Calculated properties

the gas-phase reaction MoH2Cp2 + Si(NH2)(OSiH3)3 → MoH2(NH2)Cp + Si(OSiH3)3(cyclo[CHCHCHCHCH]), second reactant: a molecular model of an amino group on oxide; surface modeled: silicon oxynitride / transition-state theory with Eckart tunneling on PW6B95-D3(BJ)//ωB97X-D3(BJ) (remark: not checked against measurements; another of the model's groups binds in the highest saddle, which may lie too low; part of the path wasn't followed, so the barrier may be higher) / log10 of the bimolecular rate constant in cm³/(molecule·s) at 100 °C (high-pressure limit): -49.5 / log10 of the bimolecular rate constant in cm³/(molecule·s) at 200 °C (high-pressure limit): -42.8 / log10 of the bimolecular rate constant in cm³/(molecule·s) at 300 °C (high-pressure limit): -38.5 / log10 of the bimolecular rate constant in cm³/(molecule·s) at 400 °C (high-pressure limit): -35.4
β2 phase of the otherwise clean GaAs(001)-(2×4) surface, reaction SH* → S* + H* (decomposition of an adsorbed fragment; the group's H moves to a surface As atom that is three or more bonds from its site, and its S atom bonds to a surface Ga atom that is two bonds from its site) at a threefold atom at the trench's edge and the dimer atom that it bears (Ga-SH and As-H), 2.55 nm² cell / RPBE//r²SCAN+rVV10 (remark: r2SCAN+rVV10 missed its lab check on barriers) / activation energy barrier (Ea): 0.91 eV / activation energy of the reverse reaction: 0.15 eV
reaction Co(acac)3* → Co(CH3C(O)CHC(CH2)O)(acac)2* + H* on Si-terminated CoSi2(111) precovered with 6.1 Co per nm², 1.49 nm² cell, acac: acetylacetonate / r²SCAN+rVV10//rev-vdW-DF2 (remark: the same calculation in rev-vdW-DF2 missed its lab check on clean surfaces' barriers; the barrier may be too high, as the path starts above the reactants' lowest state; may include the slab's own magnetism) / ETS relative to the gas-phase reactant: -1.99 eV / transition-state energy relative to that on the clean surface, both referenced to the gas phase: -1.58 eV
Mg substituting for Hf in a TiN(001)/monoclinic HfO2(010)/TiN(001) stack carrying 7.5 extra O atoms per nm², 3.1 Å from the electrode's outer plane at interface 1, in the monoclinic HfO2, at a site bonded to 7 O, 9.4×10¹³ per cm² / r2SCAN (remark: one site in one model) / change in the electrode's Bader electron count caused by the defect: -0.67 / nearest-neighbour distance of the Mg atom (Mg–O): 2.020 angstrom / qB(Mg), the net Bader charge: 1.77 e
F-doped amorphous Ga-Zn-O (one F_O, Ga:Zn = 1:5), at an O site originally bonded to Zn at 1.82 Å, Zn at 2.05 Å, Zn at 2.12 Å, Zn at 2.18 Å / HSE06 (remark: a learned potential made the glass; not checked against measurements; one site in one model; one of its charges may have a lower form) / (-/+) level's depth below the conduction band minimum: -0.36 eV
GaN, F–As complex (F_N–As_N), net spin 1 μB at charge +1 and 0 μB at charge 0 / HISS (remark: one charge is never the lowest (negative U); from an extrapolated curve; such barriers missed their lab check, and real ones can be far lower) / ΔEb for hole capture, q = 0 (classical, from potential energy curves along the configuration coordinate): 0.59 eV
fluorinated hexagonal La2O3(0001), with 15.0 F per nm², band of the symmetric La-F stretch of F bonded to two La (mixed with the antisymmetric La-F stretch of F bonded to four La; antisymmetric La-F stretch of F bonded to three La; one mode per cell), 1.2 nm² cell / PBEsol (remark: one of several forms of this termination) / avg. bond length (stretching bonds): 2.310 angstrom
cadmoselite (CdSe), Pd at the Cd position (Pd_Cd) / DD-RSH-CAM (remark: spin-orbit coupling matters here, and is left out; less sure for a partly filled d or f shell) / (0/+) level relative to the valence band maximum: 0.37 eV / (0/+) level's depth below the conduction band minimum: 1.74 eV / (-/0) level relative to the valence band maximum: 1.39 eV / (-/0) level's depth below the conduction band minimum: 0.71 eV
diamond cubic Si [Fd-3m], Ga on Si's site next to interstitial Cr, charge 0, spin 5/2, about C3v symmetry, nucleus: Si with 4 Si at 2.35 to 2.42 Å and 1 Cr at 2.76 Å, 2.76 Å from the atom with the most spin, mean of 3 alike / HSE06 (remark: the isotropic part lacks core polarization) / weakest principal silicon-29 hyperfine coupling: -1.03 MHz / middle principal silicon-29 HFC value by magnitude: 2.80 MHz / ²⁹Si A-tensor eigenvalue of greatest magnitude: 3.25 MHz
gas-phase e⁻ + SbCl3(C5H5N) → SbCl2(C5H5N) + Cl⁺ + 2 e⁻, py: pyridine / CCSD(T)//ωB97X-D3(BJ) (remark: not checked against measurements) / 0 K thermochemical threshold energy: 16.36 eV
an O vacancy near the interface of HfO2/SiO2 on Si(001), 0.8 Å into the amorphous SiO2 from interface 3, the second interface of SiO2 with HfO2, at a site bonded to 2 Hf + 1 Si / TASK (remark: one site in one model; one charge is only metastable; the defect moves or rebonds away from this site; not converged with the cell's size; the same calculation in HSE06 missed its lab check) / E(+2/0) − EV, with EV of Si: -0.37 eV / E(+1/0) − EV, with EV of Si: -1.03 eV
amorphous phase of In-Ga-Zn-O with 10:1:1 cation stoichiometry, In atom (with a share of the trapped electrons; neighbours O at 2.16, 2.17, 2.25, 2.30 and 2.39 Å; nearest metal In at 2.89 Å; 4.62 Å from the defect) at interstitial H (charge -1; as a hydroxyl; nearest metals Ga at 2.5 Å, In at 2.7 Å, In at 2.9 Å, In at 2.9 Å and In at 2.9 Å) / r2SCAN (remark: a learned potential made the glass; metals trap two of the electrons, and in HSE06 such forms are almost never as stable as charge +1) / s-electron gain inside the atomic sphere vs. the same atom with no defect: 0.07
m-HfO2, Sn–Sn complex (Sn_Hf–Sn_Hf), charge +1, spin 1/2, about C1 symmetry, nucleus: O with 1 Sn at 2.17 Å and 2 Hf at 2.18 to 2.24 Å, with the most spin / r²SCAN on HSE06 geometries / CQ(¹⁷O): -9.17 MHz / ∫(ρ↑ − ρ↓) dV over the atom's Voronoi cell: 0.610 electrons
surface step MoF5* + SiH3* → MoF4* + SiH3F* on the silicon-terminated (110) face of Mo5Si3 / rev-vdW-DF2 / breaking Mo-F bond distance at the TS: 2.84 angstrom / F-Si bond length in the transition state (forming bond): 2.97 angstrom / TS imaginary mode frequency with a frozen slab (absolute value): 45 cm-1 / net charge on the adsorbate at the saddle point (Bader partitioning): -1.88 e / change in forward activation energy on including zero-point energy: -0.08 eV
Ga-doped rock-salt MgO with 2 Mg vacancies (4 Ga for Mg in 16 formula units), lowest arrangement found, stress-free, space group C2/m, pseudocubic axes a ≤ b ≤ c, single domain at 0 K and fixed strain / PBEsol (remark: not checked against measurements; r2SCAN+rVV10 misses the rise in permittivity seen in real (Be,Mg)O films) / differential permittivity along c averaged over fields from −1 to +1 MV/cm: 24.9 / induced polarization along c at 1 MV/cm: 2.12 μC/cm2 / energy stored per unit volume in a 1 MV/cm field parallel to c: 1.05 J/cm³
non-crystalline Hf0.5Zr0.5O2 layer over a non-crystalline SiO2 underlayer, O atom (bonded to 3 Zr at 2.06 to 2.13 Å; 3.1 Å from the defect's centre; 5.5 Å into the amorphous Hf0.5Zr0.5O2 from the interface) at interstitial H (charge -2; spin moment 1 μB; 4.5 Å into the amorphous Hf0.5Zr0.5O2 from the interface) in a stack / PBEsol ΔSCF on HSE06 geometries (remark: atoms' shifts narrowly missed their lab check; one small model of the interface; includes a wider rearrangement of the stack) / initial-state component of the O 1s binding-energy shift, referenced to the average peak position inside the pristine a-Hf0.5Zr0.5O2: -0.42 eV / core-hole screening part of the oxygen 1s XPS peak shift from the mean position inside the defect-free amorphous Hf0.5Zr0.5O2 layer: -0.04 eV
Ta-site Ag in amorphous Ta39Al14N47, mean over sites / r2SCAN (remark: a learned potential made the glass) / Ag Bader charge: -0.07 e / Bader volume of Ag: 17.2 Å3 / local magnetic moment of Ag: 0 μB / distance between Ag and the closest atom: 2.24 angstrom
CoH(PF3)4 on the Co/Si-terminated (100) surface of CoSi at an initial CH3 coverage of 5.1 nm⁻², 1.56 nm² cell / rev-vdW-DF2 (remark: it may split as it lands) / maximum Co-P bond length within the adsorbate: 2.07 angstrom / maximum F-P bond length within the adsorbate: 1.58 angstrom / Co-H bond length of the adsorbed species: 1.49 angstrom
bixbyite Sc2O3, Bi at the Sc position (Bi_Sc), on the 8a site with 6 O neighbours at a mean 2.12 Å / DD-RSH-CAM (remark: a further charge may be stable) / maximum stable charge state: 2 e / lowest stable net charge: -2 e
β-Ga2O3, Mg–In complex (Mg_Ga–In_Ga), charge +1, spin 1, on the Ga site with 6 O at a mean 2.00 Å and the Ga site with 6 O at a mean 2.00 Å, about C1 symmetry, nucleus: Ga with 6 O at 1.93 to 2.10 Å, 4.93 Å from the atom with the most spin / PBEsol on HSE06 geometries / ⁶⁹Ga nuclear quadrupole coupling eQV_zz/h: 14.1 MHz / ∫(ρ↑ − ρ↓) dV over the atom's Voronoi cell: -0.005 electrons
rhombohedral BaTiO3, Pb at the Ti position (Pb_Ti) / DD-RSH-CAM (remark: spin-orbit coupling matters here, and is left out) / (2-/0) level relative to the valence band maximum: 3.37 eV / (2-/0) level's depth below the conduction band minimum: 1.82 eV
CH3OH* → CH2OH* + H* step on the (111) facet of Rh precovered with 1.3 hfac per nm², 1.57 nm² cell, hfac: hexafluoroacetylacetonate / harmonic transition-state theory on rev-vdW-DF2 (remark: this method missed its lab check on clean surfaces' barriers) / log10 k_fwd (s⁻¹) at 200 °C: 5.8 / log10 k_fwd (s⁻¹) at 300 °C: 7.0 / log10 k_fwd (s⁻¹) at 400 °C: 7.9 / log10 of the reverse reaction rate per site in s⁻¹ at unit coverages and 300 °C: 6.9
4H-SiC [P63mc], Pt on Si's site, 4H polytype, charge 0, spin 1, on the hexagonal site of Si, about Cs symmetry, nucleus: Pt with 4 C at 2.03 to 2.09 Å, part of the defect and with the most spin / PBEsol on HSE06 geometries (remark: transition-metal guests' couplings missed their lab check; the ground state is unsure; the orbital term is left out, and may be large) / b(¹⁹⁵Pt) (A∥ = a_iso + 2b): -123 MHz
reaction Mo(C6H6)2* → Mo(cyclo[CCHCHCHCHCH])(C6H6)* + H* on Mo(321) precovered with 10.8 NH per nm², 1.67 nm² cell / harmonic transition-state theory on r²SCAN+rVV10//rev-vdW-DF2 (remark: the same calculation in rev-vdW-DF2 missed its lab check on clean surfaces' barriers; may be too fast, as any rise to the separated fragments isn't counted) / base-10 logarithm of the reaction probability per incident gas molecule at 300 °C, if not blocked by the layer: -2.7